Calculated properties

Task: estimate the ωB97M-V/SMD//B3LYP-D4 result for the first intermediate in the aqueous cleavage of the Ge-H bond of GeH(GeH3)(OH)-H (a cluster model of germanium) by OH⁻ (3 further explicit waters, etchant at 1 mol/L, associative path; at this point: adduct).
Answer: WBI(Ge–H_leaving) 0.92, q_IAO(central Ge) 0.69 e and IAO atomic charge on the departing H atom -0.12 e

Q: What does ωB97M-V/SMD//B3LYP-D4 give for the transition state in the aqueous cleavage of the Ge-H bond of GeH(GeH3)2-H (a cluster model of germanium) by NH2O⁻ (3 further explicit waters, etchant at 1 mol/L, direct path with no adduct; at this point: Ge-O forms, Ge-H breaks and 2 H transfers)?
A: The WBI(Ge–H_leaving) is 0.18, the q_IAO(central Ge) is 0.47 e, the IAO atomic charge on the departing H atom is -0.30 e and the Ge-O Wiberg bond order (forming bond) is 0.55.

Task: estimate the ωB97M-V/SMD//B3LYP-D4 result for the second transition state in the aqueous cleavage of the Ge-H bond of Ge(SiH3)(OH)2-H (a cluster model of SiGe) by HF2⁻ (3 further explicit waters, etchant at 1 mol/L, associative path; at this point: Ge-H breaks and H transfer).
Answer: WBI(Ge–H_leaving) 0.35, q_IAO(central Ge) 1.24 e and IAO atomic charge on the departing H atom -0.28 e

Task: estimate the ωB97M-V/SMD//B3LYP-D4 result for the intermediate in the aqueous cleavage of the Ge-H bond of GeH(SiH3)F-H (a cluster model of SiGe) by HF (3 further explicit waters, etchant at 1 mol/L, associative path; at this point: adduct).
Answer: WBI(Ge–H_leaving) 0.94, q_IAO(central Ge) 0.72 e and IAO atomic charge on the departing H atom -0.11 e

Task: estimate the ωB97M-V/SMD//B3LYP-D4 result for the transition state in the aqueous cleavage of the Ge-H bond of GeH(SiH3)(OH)-H (a cluster model of SiGe) by water (3 further explicit waters, in pure water, direct path with no adduct; at this point: Ge-O forms, Ge-H breaks and 3 H transfers).
Answer: WBI(Ge–H_leaving) 0.47, q_IAO(central Ge) 0.84 e, IAO atomic charge on the departing H atom -0.29 e and Ge-O Wiberg bond order (forming bond) 0.65

Q: What does ωB97M-V/SMD//B3LYP-D4 give for the second transition state in the aqueous cleavage of the Ge-H bond of GeH(SiH3)F-H (a cluster model of SiGe) by HF2⁻ (3 further explicit waters, etchant at 1 mol/L, associative path; at this point: Ge-H breaks and H transfer)?
A: The WBI(Ge–H_leaving) is 0.30, the q_IAO(central Ge) is 0.98 e and the IAO atomic charge on the departing H atom is -0.25 e.

Task: estimate the ωB97M-V/SMD//B3LYP-D4 result for the transition state in the aqueous cleavage of the Ge-H bond of GeH(GeH3)(OH)-H (a cluster model of germanium) by HF2⁻ (3 further explicit waters, etchant at 1 mol/L, direct path with no adduct; at this point: Ge-F forms, Ge-H breaks and H transfer).
Answer: WBI(Ge–H_leaving) 0.34, q_IAO(central Ge) 0.94 e, IAO atomic charge on the departing H atom -0.28 e and Ge-F Wiberg bond order (forming bond) 0.39

Q: What does ωB97M-V/SMD//B3LYP-D4 give for the transition state in the aqueous cleavage of the Ge-H bond of GeH(GeH3)2-H (a cluster model of germanium) by HF (no further explicit waters, etchant at 1 mol/L, direct path with no adduct; at this point: Ge-F forms, Ge-H breaks and H transfer)?
A: The WBI(Ge–H_leaving) is 0.26, the q_IAO(central Ge) is 0.46 e, the IAO atomic charge on the departing H atom is 0.01 e and the Ge-F Wiberg bond order (forming bond) is 0.13.

Q: What does ωB97M-V/SMD//B3LYP-D4 give for the intermediate in the aqueous oxidation of the Ge-H bond of Ge(GeH3)F2-H (a cluster model of germanium) by H2O2 (3 further explicit waters, etchant at 1 mol/L, multistep oxidation; at this point: adduct)?
A: The WBI(Ge–H_leaving) is 0.91, the q_IAO(central Ge) is 1.08 e, the IAO atomic charge on the departing H atom is -0.10 e and the Ge-O Wiberg bond order (new bond) is 0.60.

Task: estimate the ωB97M-V/SMD//B3LYP-D4 result for the first intermediate in the aqueous cleavage of the Ge-H bond of GeH(GeH3)(OH)-H (a cluster model of germanium) by F⁻ (3 further explicit waters, etchant at 1 mol/L, associative path; at this point: adduct).
Answer: WBI(Ge–H_leaving) 0.92, q_IAO(central Ge) 0.73 e, IAO atomic charge on the departing H atom -0.14 e and Ge-F Wiberg bond order (new bond) 0.31

Task: estimate the ωB97M-V/SMD//B3LYP-D4 result for the first transition state in the aqueous cleavage of the Ge-H bond of GeH(GeH3)2-H (a cluster model of germanium) by OH⁻ (2 further explicit waters, etchant at 1 mol/L, associative path; at this point: Ge-O forms).
Answer: WBI(Ge–H_leaving) 0.93, q_IAO(central Ge) 0.49 e, IAO atomic charge on the departing H atom -0.11 e and Ge-O Wiberg bond order (forming bond) 0.45

Q: What does ωB97M-V/SMD//B3LYP-D4 give for the second intermediate in the aqueous cleavage of the Ge-H bond of Ge(GeH3)F2-H (a cluster model of germanium) by F⁻ (3 further explicit waters, etchant at 1 mol/L, associative path; at this point: adduct)?
A: The WBI(Ge–H_leaving) is 0.83, the q_IAO(central Ge) is 1.19 e, the IAO atomic charge on the departing H atom is -0.20 e and the Ge-O Wiberg bond order (new bond) is 0.28.